Calculated properties

| compound | system | method | remark | result |
|---|---|---|---|---|
| (benzene)(1,3-cyclohexadiene)ruthenium adsorbed on Si(100)-(2×1), with one H on each dimer atom | 0.85 intact molecules per nm² | rev-vdW-DF2//r2SCAN+rVV10 | not checked against measurements | adsorption energy E_ads (negative = exothermic) -0.55 eV |
| adsorbed CF2 on a fluorinated wz-ZnO (10-10) surface carrying 11.9 F atoms per nm² | 0.75 intact molecules per nm² | rev-vdW-DF2//r2SCAN+rVV10 | not checked against measurements; the surface is metastable, as it has a lower form; at best metastable, as a reacted form is lower in r2SCAN+rVV10; a bond of the surface opens | adsorption energy E_ads (negative = exothermic) -1.63 eV |
| hexafluorobutadiene adsorbed on bare anatase TiO2(101) | 0.86 intact molecules per nm² | ωB97M-V//r2SCAN+rVV10 | not checked against measurements; at best metastable, as a reacted form is lower in r2SCAN+rVV10 | adsorption energy E_ads (negative = exothermic) -0.87 eV |
| Ti(OiPr)4 adsorbed on bare AlN(10-10) | 0.59 intact molecules per nm² | RPBE-D3//r2SCAN+rVV10 | not checked against measurements | adsorption energy E_ads (negative = exothermic) -5.01 eV |
| Ru(EtCp)2 adsorbed on bare bixbyite In2O3(111) | 0.56 intact molecules per nm² | ωB97M-V//r2SCAN+rVV10 | not checked against measurements | adsorption energy E_ads (negative = exothermic) -1.41 eV |
| PF3 adsorbed on the Mo/N-terminated (001) surface of β-Mo2N | - | RPBE//rev-vdW-DF2 | the same calculation in rev-vdW-DF2 missed its lab check; some starts fell apart, so it may be short-lived | E_ads (negative if bound) -0.78 eV; formation energy taking HF(g), PH3(g) and H2(g) as reference states -1.79 eV |
| CH2CCHCCH on the Al-terminated (001) surface of θ-phase CuAl2 | - | r2SCAN+rVV10//rev-vdW-DF2 | the same calculation in rev-vdW-DF2 missed its lab check | E_ads (negative if bound) -3.66 eV; formation energy ΔEf with respect to gaseous CH4 and H2 6.67 eV |
| SiHBr3 on the Si-terminated (10-12) surface of TaSi2 | - | r2SCAN+rVV10//rev-vdW-DF2 | the same calculation in rev-vdW-DF2 missed its lab check | E_ads (negative if bound) -0.51 eV; formation energy taking HBr(g), SiH4(g) and H2(g) as reference states -2.91 eV |
| AlHMe2 adsorbed on amorphous HfO2 with 6.7 OH per nm² | 0.84 intact molecules per nm² | ωB97M-V//r2SCAN+rVV10 | not checked against measurements; one small patch, and a learned potential made the glass; counts from the monomer, though the vapour can be largely dimers | adsorption energy E_ads (negative = exothermic) -2.13 eV |
| HCl adsorbed at the bare (010) face of α-MoO3 | 0.77 intact molecules per nm² | r2SCAN+rVV10 | not checked against measurements | adsorption energy E_ads (negative = exothermic) -0.19 eV |
| atomic I adsorbate on Si-terminated t-MoSi2(112) with 16.9 preadsorbed Si/nm² | periodic surface cell of 1.24 square nanometres | RPBE//rev-vdW-DF2 | the same calculation in rev-vdW-DF2 missed its lab check on clean surfaces; the surface itself rearranges; the layer rearranges into a lower form than its reference; the layer has a lower arrangement that the search missed | E_ads (negative if bound) -2.27 eV; weakening of adsorption relative to the clean surface (positive if weaker) 0.05 eV |
| GaEt3 adsorbed on bare TiN(111), ending in Ti | coverage 1.08 per nm², intact | r2SCAN+rVV10 | this method missed its lab check; the slab's magnetism is unchecked; the slab's magnetism is probably much exaggerated; at best metastable, as a reacted form is lower in r2SCAN+rVV10 | adsorption energy E_ads (negative = exothermic) -2.67 eV |
| Ti(NMe2)4 adsorbed on bare amorphous InGaZnO4 | 0.86 intact molecules per nm² | RPBE-D3//r2SCAN+rVV10 | not checked against measurements; one small patch, and a learned potential made the glass; at best metastable, as a reacted form is lower in r2SCAN+rVV10 | adsorption energy E_ads (negative = exothermic) -2.98 eV |
| adsorbed CH2NH on Al/Rh-terminated RhAl(110) | - | optB88-vdW//rev-vdW-DF2 | the same calculation in rev-vdW-DF2 missed its lab check | E_ads (negative if bound) -1.33 eV; formation energy taking CH4(g), NH3(g) and H2(g) as reference states 1.01 eV |
| MgCp2 adsorbed on a free monolayer of MoS2, with one top S in 16 missing | 0.72 intact molecules per nm² | RPBE-D3//r2SCAN+rVV10 | not checked against measurements | adsorption energy E_ads (negative = exothermic) -0.62 eV |
| SiMe3(NMe2) adsorbed on Ge(100)-(2×1), with one Cl on each dimer atom | coverage 0.78 per nm², intact | RPBE-D3//r2SCAN+rVV10 | not checked against measurements | adsorption energy E_ads (negative = exothermic) -0.47 eV |
| SiMe3(OEt) adsorbed on bare monoclinic WO3(001) | 0.92 intact molecules per nm² | RPBE-D3//r2SCAN+rVV10 | not checked against measurements; at best metastable, as a reacted form is lower in r2SCAN+rVV10 | adsorption energy E_ads (negative = exothermic) -0.80 eV |
| SiCl3N(C(CH3)(NCH3))(CH3) adsorbed on Ru/Si-terminated CsCl-type RuSi(110) | - | rev-vdW-DF2 | this method missed its lab check; an adsorbed state has a lower form, perhaps behind a barrier; a lower, chelated state may have been missed | E_ads (negative if bound) -0.62 eV; ΔEf (references: CH4(g), NH3(g), SiH4(g), HCl(g), H2(g)) 0.84 eV |
| HCHO adsorbed on bare Ir(111) | coverage 0.98 per nm², intact | r2SCAN+rVV10 | this method missed its lab check; at best metastable, as a reacted form is lower in r2SCAN+rVV10 | adsorption energy E_ads (negative = exothermic) -1.17 eV |
| atomic Cl adsorbed on Ni/Si-terminated NiSi(010) (axes b < a < c) | - | RPBE//rev-vdW-DF2 | the same calculation in rev-vdW-DF2 missed its lab check | E_ads (negative if bound) -3.18 eV; formation energy ΔEf with respect to gaseous HCl and H2 -0.98 eV |
| Rh(EtCp)(chd) adsorbed on Rh(111) precovered with 10.2 H per nm² | 1.57 nm² cell, chd: 1,3-cyclohexadiene | optB88-vdW//rev-vdW-DF2 | the same calculation in rev-vdW-DF2 missed its lab check on clean surfaces | E_ads (negative if bound) -1.38 eV; weakening of adsorption relative to the clean surface (positive if weaker) 0.14 eV |
| GaMe3 adsorbed on a free monolayer of WS2 | 0.72 intact molecules per nm² | r2SCAN+rVV10 | not checked against measurements | adsorption energy E_ads (negative = exothermic) -0.49 eV |
| CO2/β-Ga2O3(010) (clean surface) | 0.73 intact molecules per nm² | ωB97M-V//r2SCAN+rVV10 | the surface is metastable, as it has a lower form | adsorption energy E_ads (negative = exothermic) -1.71 eV |
| SiMe3(NHSiMe3) adsorbed on β-Si3N4(0001) with 6.0 OH and 6.0 NH per nm² | 0.67 intact molecules per nm² | r2SCAN+rVV10 | not checked against measurements; the surface is metastable, as it has a lower form | adsorption energy E_ads (negative = exothermic) -0.86 eV |